Calculated properties

Q: What does r2SCAN+rVV10 give for a 6-atom Mo cluster on bare CoSi2(111), ending in a Si-Co-Si trilayer (lowest flat-lying form) (remark: the flat form isn't level)?
A: The shortest Mo-Mo distance within the cluster is 2.39 Å, the shortest distance to a surface Si atom is 2.38 Å, the net Bader charge on the cluster is 1.54 e, the net Hirshfeld spin moment on the cluster is 0.0 μB and the adhesion energy against the free cluster frozen in this shape (positive if bound) is 20.87 eV.

Task: estimate the harmonic transition-state theory on r2SCAN+rVV10//rev-vdW-DF2 result for the reaction RhCp(CO)2* → Rh(CO)2* + (Cp)* on Rh(111) precovered with 1.3 (Cp) per nm² (1.57 nm² cell) (remark: the same calculation in rev-vdW-DF2 missed its lab check on clean surfaces' barriers; it may split as it lands; DFT didn't follow the whole path; the slab's lower magnetic state isn't used; may be too fast, as any rise to the separated fragments isn't counted).
Answer: log10 of the forward rate constant in s⁻¹ (200 °C) 7.5, log10 of the forward rate constant in s⁻¹ (300 °C) 8.4 and log10 of the forward rate constant in s⁻¹ (400 °C) 9.0

Task: estimate the scalar-relativistic CCSD(T) result for an isolated Ca⁰–Kr⁰ atom pair (lowest electronic state found, relative to the separate atoms) (remark: not checked against measurements).
Answer: interaction energy (0.4 Å apart) 2558.0 eV, interaction energy (0.45 Å apart) 1805.4 eV, interaction energy (0.5 Å apart) 1308.6 eV, interaction energy (0.6 Å apart) 750.6 eV, interaction energy (0.7 Å apart) 471.7 eV and interaction energy (0.8 Å apart) 311.4 eV

Q: What does r²SCAN give for one N atom replacing one O atom in a-InGaZnO₄ at a reduced density of 5.53 g/cm³ (at an O site originally bonded to Ga at 1.90 Å, In at 2.25 Å, In at 2.25 Å, In at 2.32 Å, Fermi level at the conduction band minimum, against ½N2 and ½O2) (remark: a learned potential made the glass; not checked against measurements, and a related check on crystals missed; one site in one model)?
A: The formation energy (charge +1) is 5.51 eV and the formation energy (charge -1) is 4.23 eV.

Q: What does rev-vdW-DF2 give for loss of one H from AlH₂(N(CH₃)₂)* to form AlH(N(CH₃)₂)* and H* on molybdenum (110)?
A: The Al-H distance in the transition state (breaking bond) is 1.90 Å, the magnitude of the transition state's imaginary frequency (rigid slab) is 185 cm-1, the net Bader charge on the adsorbate in the transition state is -0.30 e and the zero-point correction to the forward barrier is -0.02 eV.

Task: estimate the B3LYP-D4/C-PCM result for the third transition state in the aqueous cleavage of the Si-Ge bond of Si(OH)3-GeH3 (a cluster model of SiGe) by HF2⁻ (3 further explicit waters, etchant at 1 mol/L, associative path; at this point: H transfer).
Answer: Si-Ge distance (bond to the leaving group) 4.374 Å and magnitude of the imaginary frequency 982 cm-1

Q: What does HSE06//r2SCAN+rVV10 give for the removal of one surface atom as HfBr4(g) on initially clean monoclinic HfO₂(1̄11) with 1.5 O per nm² each replaced by 2 Br (1.31 nm² cell) (remark: not checked against measurements; an upper bound)?
A: The removal energy (at the easiest site found, with any ligands taken from the surface) is 7.45 eV.

Task: estimate the r2SCAN + T-matrix and Boltzmann transport result for an antimony-on-beryllium substitution (Sb_Be) in wurtzite BeO (charge +1, no free-carrier scattering, 1e20 defects/cm³) (remark: this method missed its lab check on dopants that give free carriers; the defect's scattering is probably a little low).
Answer: lattice thermal conductivity at 300 K (perpendicular to c) 104 W/(m K) and lattice thermal conductivity at 300 K (along c) 111 W/(m K)

Q: What does RPBE//r2SCAN+rVV10 give for the etch step (*N)3SiF + H2O(g) → (*N)2SiF(OH) + *NH (H2O breaking the Si-N back bond) on amorphous Si₃N₄ with NH₂ and NH surface densities of 4.3 and 4.3 nm⁻² (at the Si that starts bonded to F at 1.61, N at 1.74, N at 1.74 and N at 1.75 Å, whose 1.74 Å bond breaks, 1.16 nm² cell) (remark: not checked against measurements; its edge-sharing tetrahedra may be unusually reactive; one patch of a glass that a learned potential made; one site of one small amorphous model; the surface is metastable, as it has a lower form)?
A: The reaction energy (from the separated reactants to the product) is -0.05 eV.

Q: What does harmonic transition-state theory on RPBE//rev-vdW-DF2 give for the surface reaction AlFI₂* → AlI₂* + F* on the Al-terminated γ-TiAl(110) surface?
A: The log10 of the forward rate constant in s⁻¹ (200 °C) is 8.1, the log10 of the forward rate constant in s⁻¹ (300 °C) is 9.0, the log10 of the forward rate constant in s⁻¹ (400 °C) is 9.6, the log10 of the backward rate constant in s⁻¹ (300 °C, per site at unit coverages) is 11.4 and the log10 of the reaction probability per collision from the gas (300 °C) is 0.0.

Task: estimate the transition-state theory with Eckart tunneling on r2SCAN-D4//ωB97X-D3(BJ) result for the gas-phase reaction SiCl3(CH2CH2CH3) + Si(OH)3(Si(OH)3) → Si(OH)3(SiCl2(CH2CH2CH3)) + SiCl(OH)3 (second reactant: a molecular model of an oxygen vacancy, which is an Si-Si bond; surface modeled: silica) (remark: not checked against measurements; another of the model's groups binds in the highest saddle, which may lie too low).
Answer: log10 of the rate constant in cm³ molecule⁻¹ s⁻¹ (100 °C, high-pressure limit) -44.3, log10 of the rate constant in cm³ molecule⁻¹ s⁻¹ (200 °C, high-pressure limit) -38.7, log10 of the rate constant in cm³ molecule⁻¹ s⁻¹ (300 °C, high-pressure limit) -35.0 and log10 of the rate constant in cm³ molecule⁻¹ s⁻¹ (400 °C, high-pressure limit) -32.4

Q: What does r2SCAN+rVV10//rev-vdW-DF2 give for protonation of adsorbed acac by NH₃* to form Hacac* and NH₂* on Pt(111) (Hacac: acetylacetone (enol), acac: acetylacetonate) (remark: the same calculation in rev-vdW-DF2 missed its lab check; the barrier may be too low, as DFT didn't follow the whole path)?
A: The activation barrier from the separately adsorbed reactants is 1.07 eV.

Q: What does r2SCAN ΔSCF on HSE06 geometries give for an O atom (bonded to 1 Zn at 1.94 Å, 1 Hf at 2.09 Å and 1 In at 2.22 Å; 1.5 Å into the amorphous In3GaZn2O8 from the interface) in a stack of a-HfO₂ on a-In₃GaZn₂O₈ (remark: atoms' shifts narrowly missed their lab check; one small model of the interface)?
A: The core-level O 1s binding-energy shift (relative to the mean line inside the amorphous In3GaZn2O8) is -0.55 eV.

Task: estimate the HSE06 ΔSCF result for an O atom (bonded to 4 Zr at 2.04 to 2.79 Å; 0.6 Å into the amorphous ZrO2 from the SiO2/ZrO2 interface nearest the channel's upper face) in a stack of ZrO₂/SiO₂ bilayer on (001) silicon (remark: atoms' shifts narrowly missed their lab check; one small model of the interface; includes this model's interface dipole).
Answer: core-level O 1s binding-energy shift (relative to the mean line inside the amorphous SiO2 on the channel's upper face) -0.99 eV

Task: estimate the RPBE on rescaled r2SCAN geometries result for an isolated 0.4 nm thick (001) slab of Mo₂N in I4₁/amd, #141 (6 atomic layers) (remark: not checked against measurements).
Answer: excess energy over the bulk crystal (0 K) 0.476 eV/atom and excess energy per nominal surface area (0 K) 1.25 J/m²

Q: What does PBEsol ΔSCF on r2SCAN+rVV10 geometries give for an N atom (in C6H18HfN3; bonded to 2 C and Hf, and to Al of the surface) of the adsorbed product of the step Hf(NMe2)4 → Hf(NMe2)3* + NMe2* on pristine Al(111) (coverage 0.91 per nm²) (remark: not checked against measurements; the product may have lower forms)?
A: The core-level N 1s binding-energy shift (relative to N bonded to 2 C and Hf in gaseous Hf(NMe2)4, after adding the adsorbate-free surface's work function) is 0.14 eV.

Task: estimate the r2SCAN+rVV10//rev-vdW-DF2 result for the reaction 4 RhAl(s) + [Al(N(CH3)2)3]2(g) → 6 AlN(s) + 4 Rh(s) + 3 C(s) + 9 CH4(g) (remark: this method missed its lab check, putting depositions too far uphill).
Answer: electronic reaction energy -10.77 eV, reaction free energy with each gas at 1 bar (200 °C) -16.17 eV, reaction free energy with each gas at 1 bar (300 °C) -17.12 eV and reaction free energy with each gas at 1 bar (400 °C) -18.06 eV

Q: What does RPBE//rev-vdW-DF2 give for the surface reaction cyclo[CCHCHCHCH]* → CHCHCHCHC* over the Al/Ni-terminated (110) plane of NiAl?
A: The activation barrier from the adsorbed reactant is 1.22 eV.

Q: What does PBEsol give for monoclinic (P21/c) ZrO2 with Y on 12.5% of the cation sites and compensating vacancies on 3.12% of the O sites, with the dopants filling adjacent cation planes in turn, normal to the polar phase's c axis (stress-free, Zr28Y4O62 cell)?
A: The shortest edge of the pseudocubic cell is 5.173 Å, the middle edge of the pseudocubic cell is 5.229 Å and the longest edge of the pseudocubic cell is 5.327 Å.

Q: What does transition-state theory on HSE06-D3(BJ)//r2SCAN+rVV10 give for (1-ethyl-1,4-cyclohexadiene)(ethylbenzene)ruthenium adsorbed on a full inhibitor layer of bis(dimethylamino)dimethylsilane (bound by SiMe2(NMe2)2 + H* → SiC4H12N* + C2H7N; 0.7 per nm²) on SiOCH model surface of methylated a-SiO₂ (2.8 Si-CH₃/nm², 1.4 OH/nm²) (1.45 nm² cell) (remark: not checked against measurements; one patch of a glass that a learned potential made; the slab may have a lower form; with estimated vibrations)?
A: The log10 of the rate constant of molecular desorption in s⁻¹ (150 °C) is 10.9 and the log10 of the rate constant of molecular desorption in s⁻¹ (250 °C) is 12.5.

Task: estimate the RPBE//rev-vdW-DF2 result for the decomposition of Si₂H₆* to SiH₃SiH₂* + H* over silicon-terminated tetragonal MoSi₂(112) with preadsorbed oxygen (12.1 atoms/nm²) (1.24 nm² cell) (remark: the layer has a lower arrangement that the search missed; the surface itself rearranges; may include a further rebuilding of the surface).
Answer: energy of the transition state relative to the gas-phase reactant 1.29 eV

Task: estimate the harmonic transition-state theory on RPBE//rev-vdW-DF2 result for the reaction CH3NHC* → CH3NC* + H* on Cu(111).
Answer: log10 of the forward rate constant in s⁻¹ (200 °C) -2.0, log10 of the forward rate constant in s⁻¹ (300 °C) 0.6, log10 of the forward rate constant in s⁻¹ (400 °C) 2.5 and log10 of the backward rate constant in s⁻¹ (300 °C, per site at unit coverages) -2.0

Task: estimate the rev-vdW-DF2 result for the reaction CCHCH2CHCCH2CH2CO* + O* → CCHCH2CHCCHCH2CO* + OH* on Ir(111).
Answer: C-H distance in the transition state (breaking bond) 1.34 Å, H-O distance in the transition state (forming bond) 1.43 Å, magnitude of the transition state's imaginary frequency (rigid slab) 1294 cm-1, net Bader charge on the adsorbate in the transition state -1.39 e and zero-point correction to the forward barrier -0.16 eV

Q: What does HSE06 ΔSCF give for an O atom (bonded to 2 Si at 1.63 to 1.69 Å with an angle of 117°; 3.3 Å from the defect's centre; 0.5 Å into the Si from the interface) at a Si dangling bond (backed by three Si, a model of the Pb1 centre) (charge 0; spin moment 1 μB; 1.0 Å into the Si from the interface) in a stack of SiO₂ on (001) silicon under 1.5% in-plane biaxial compression (remark: atoms' shifts narrowly missed their lab check; one small model of the interface; the mean of any spin-split line)?
A: The core-level O 1s binding-energy shift (relative to the same atom without the defect) is -0.01 eV.